Calculations on the Gd$_{C}$ defect in 3C-silicon carbide (F$\bar{4}$3m, no. 216) (off-centre Gd configuration, q = +3, n$_{def}$ = 1 × 10^20 cm^-3, phonon–electron scattering omitted) with PBEsol (partly with r2SCAN force constants) + T-matrix and Boltzmann transport (remark: the same calculation in r2SCAN missed its lab check on dopants that give free carriers; from a small supercell, whose images affect the defect strongly) yield an average phonon-defect relaxation rate 1/τ at 2 THz, mass mismatch only of 3.1 ns⁻¹, an average phonon-defect relaxation rate 1/τ at 3 THz, mass mismatch only of 36 ns⁻¹, an average phonon-defect relaxation rate 1/τ at 4 THz, mass mismatch only of 490 ns⁻¹, an average phonon-defect relaxation rate 1/τ at 6 THz, mass mismatch only of 140 ns⁻¹, an average phonon-defect relaxation rate 1/τ at 8 THz, mass mismatch only of 69 ns⁻¹ and an average phonon-defect relaxation rate 1/τ at 12 THz, mass mismatch only of 92 ns⁻¹.